Calculations on Te-doped 4H-SiC (P6₃mc, 1.56% of C sites substituted, 7.6×10²⁰ cm⁻³) (neutral dopants in a periodic supercell, hexagonal site with 4 Si neighbours, lattice fixed at the undoped host's r2SCAN values, site symmetry m, without spin-orbit coupling) with TASK on r²SCAN geometries (remark: not checked against measurements; another form is close in energy, and other methods may prefer it; the valence band edge is ill-defined) yield a ΔE on doping of the lowest split VBM level of -0.246 eV, a lowest-sublevel spectral weight of the split valence band edge E_v of 23 %, a change in energy with doping of the next-to-lowest level arising from valence band edge splitting of 0.062 eV, a VBM spectral weight (second split component from the bottom) of 44 %, a ΔE_VB of the third-lowest split valence band edge level on doping of 0.293 eV and a spectral weight of the third-lowest split valence-band-edge level of 24 %.

With DFT (PBEsol), we obtain for the band of the Ga-O stretch of OH bonded to Ga (the lower in wavenumber of 2 such; one mode per cell) at the reacting site after the step O-H* + O-AlMe2* → (O)2AlMe* + CH4 (earlier: AlMe3 monomer binds at O-H and loses Me as CH4) on amorphous InGaZnO₄ surface with 6.9 OH groups per nm² (A_cell = 1.2 nm²) (remark: not checked against measurements; one small patch, and a learned potential made the glass; another conformer than in r2SCAN+rVV10; the product may have lower forms) an IR band intensity per simulation cell (electric field along the surface normal) of 6.0 km/mol.

Calculations on one He atom in amorphous hydrogenated silicon-rich nitride (SiN:H) with 13 atomic percent hydrogen (simulation cell Si₅₂N₅₆H₁₆) (at one cell's bottleneck, in a ring of 4 Si and 4 N atoms, centred 1.87 Å from the nearest atom of the undisturbed glass, closest contact He to N 2.01 Å) with r²SCAN+rVV10 (remark: the glass is a bond-switching model) yield a diffusion jump length λ of 6.4 Å, a maximum net displacement of a glass atom in the jump over the barrier of 0.1 Å, an energy barrier for that single jump from its higher-energy side at coarser settings of 1.88 eV and a saddle-point energy of that single hop relative to its lower-energy endpoint (lower-precision settings) of 2.08 eV.

Calculations on the aqueous oxidation of the Si-H bond of SiH(NH₂)₂-H (a cluster model of H-rich nitride or polysilazane) by H₂O₂ (3 extra explicit H2O, [etchant] = 1 M, multistep oxidation, not the lowest path found) with ωB97M-V/SMD//B3LYP-D4 (remark: this method missed its lab check; probably too high, as this functional overestimates saddles with a long O-O bond) yield a Gibbs free energy barrier at 25 °C (largest rise from the reactants or any preceding minimum) of 66.7 kJ/mol.

Calculations on the acid-hydrolytic rupture of the Si–N linkage of Si(NH₂)₃-NH₂ (a molecular model of silicon nitride) by H₃O⁺ in aqueous media (2 added explicit waters, c(etchant) = 1 mol/L, along the associative path) with ωB97M-V/C-PCM//B3LYP-D4 (remark: this method missed its lab check; the change with temperature is unreliable; ωB97M-V's Si-N barriers are far below those from measured etch rates) yield a decadic logarithm of the Eyring–Polanyi rate per bond in s⁻¹ at 80 °C with etchant at 1 mol dm⁻³ of 8.5 and a decadic logarithm of the Eyring–Polanyi rate per bond in s⁻¹ at 160 °C with etchant at 1 mol dm⁻³ of 9.6.

Calculations on the gas-phase dissociation IrCp(CO)(thf) → IrCp(thf) + CO (thf: tetrahydrofuran) with B2GP-PLYP-D3(BJ)//ωB97X-D3(BJ) (remark: not checked against measurements; a ground state's spin is unsure) yield a bond dissociation energy at 0 K of 3.17 eV.

Calculations on an aluminum–zirconium defect pair (Al_Sc–Zr_Sc) in C-type Sc₂O₃ (charge -1, on the Sc site with 6 O at 2.12 Å and the Sc site with 6 O at 2.08 to 2.16 Å, atom: Al with 6 O at 1.89 to 1.99 Å, part of the defect) with HSE06 ΔSCF on r²SCAN geometries (remark: such values missed their lab check, which had only other elements) yield an Al 2p core-level binding energy shift relative to substitutional Al on the Sc site in charge state 0 of -0.37 eV.

With harmonic transition-state theory on r²SCAN+rVV10//rev-vdW-DF2, we obtain for surface reaction W(CH₃)₆* → W(CH₃)₅* + CH₃* over Si-terminated tetragonal WSi₂(112) pre-covered by 4.8 I atoms per square nanometre (lateral cell area: 1.24 nm²) (remark: the same calculation in rev-vdW-DF2 missed its lab check on clean surfaces' barriers; the barrier may be too high, as the path starts above the reactants' lowest state; the surface itself rearranges; the layer rearranges into a higher form than its reference, and a lower one may exist; the path may rise further; only an estimate, as no saddle converged; may be too fast, as any rise to the separated fragments isn't counted) a log10 of the forward rate constant in s⁻¹ at 200 °C of 4.1, a log10 of the forward rate constant in s⁻¹ at 300 °C of 5.5, a log10 of the forward rate constant in s⁻¹ at 400 °C of 6.5 and a log10 of the reactive sticking coefficient at 300 °C, neglecting site blocking by the layer of -7.5.

In experiments on CdTe (F-43m), the defect level below the conduction band is 0.85 eV (for Sn, deep donor, Cd site). With DD-r²SCAN, we obtain for a tin substitutional on cadmium (Sn_Cd) in cubic CdTe (lowest-energy configuration for each charge state) (remark: not checked against measurements) an E(0/1+) - E_VBM of 1.04 eV, a ∂(ε(+1/0) − E_VBM)/∂P of 24 meV/GPa and a pressure coefficient of E_C − ε(+1/0) of 60 meV/GPa.

Calculations on a surface Al atom (bonded to 5 O, and to Br of the adsorbate; 1.6 Å below the adsorbate-free surface's top heavy atom) beside reacted HBr (split into Br (on Al) and H (on O)) on hydroxylated (11̄02)-oriented α-Al₂O₃ slab with 4.1 singly coordinated and 4.1 bridging OH groups per nm² (adsorbed at a surface density of 0.82 × 10¹⁴ per cm²) with HSE06 ΔSCF on r²SCAN+rVV10 geometries (remark: its lab check passed, but had no case like this; its calibration, in a metal, may not carry over; other products may be lower) yield a binding energy E_b of the aluminum 2p3/2 level with respect to the vacuum level of the surface without adsorbates (calibrated to one measured line) of 79.27 eV.

Calculations on cation-codoped polar orthorhombic ZrO₂ containing Ba (6.25% of cation sites) and Ta (12.5% of cation sites) (stress-free cell, one SQS of composition Zr₂₆Ta₄Ba₂O₆₄, uniform +P to -P reversal, polar ↔ spacer layers) with r²SCAN+rVV10 yield a mean anion displacement relative to the cations of 0.539 Å and an average dynamical charge per anion along the switching path of -1.94 e.

Calculations on the gas-phase ligand exchange ZrCl4 + BBr3 → ZrBrCl3 + BBr2Cl with ωB97X-D3(BJ) yield a molar entropy of the transition structure for elementary step 1 of 2 on the singlet PES relative to the separated reactants (298 K, 1 bar) of -160.2 J/(mol K) and a zero-point energy contribution to the transition-state enthalpy relative to the separated reactants (singlet pathway, step 1 of 2) of 0.5 kJ/mol.